Simulation summary

We ran DFT (r2SCAN) on the (010) facet of ordered Rb0.25Na0.75Hg in #51 and found that its specific surface energy is 0.25 J/m².
When the (11-22) surface of Ti10Ga3As3 in P-62m is calculated with DFT (r2SCAN), the specific surface energy is 1.87 J/m².
When the (121) facet of Pb3GeO8 in #71 is calculated with DFT (r2SCAN), the specific surface energy is 0.77 J/m².
When the (031) facet of La3ZnO in #74 is calculated with DFT (r2SCAN) (remark: perhaps lowered by a distortion), the specific surface energy is 0.91 J/m².
We ran DFT (r2SCAN) on the (010) surface of Sc2SnSb in Cmcm and found that its specific surface energy is 0.66 J/m².
We ran DFT (r2SCAN) on the (100) facet of ThRe2Al10 in #63 and found that its specific surface energy is 1.54 J/m².
When the (001) facet of Cu2CdSnTe3Se in #8 is calculated with DFT (r2SCAN), the specific surface energy is 0.27 J/m².
When the (331) facet of cubic barium fluoride in #225 is calculated with DFT (r2SCAN), the specific surface energy is 0.45 J/m². Experimentally, BaF2 (fluorite, Fm-3m) has a surface energy of 0.28 J/m² (controlled cleavage).
When the (01-18) facet of Y4As3 in #166 is calculated with DFT (r2SCAN), the specific surface energy is 0.75 J/m².
When the (10-17) facet of Au5Sn4Sb in #166 is calculated with DFT (r2SCAN), the specific surface energy is 0.54 J/m².
When the (101) surface of VNi in P4/mmm (no spin) is calculated with DFT (r2SCAN), the specific surface energy is 2.79 J/m².
When the (221) facet of ZrFe3 in #221 is calculated with DFT (r2SCAN), the specific surface energy is 1.43 J/m².